C17H15N3 (P-1)
functional: r²SCAN+rVV10
mean Bader charge on carbon atoms: 0.20 e
mean Bader charge on hydrogen atoms: 0.03 e
mean Bader charge on nitrogen atoms: -1.29 e

Ag2HgGeTe4 (I-4, tetragonal)
functional: r²SCAN+rVV10
bulk modulus K: 46 GPa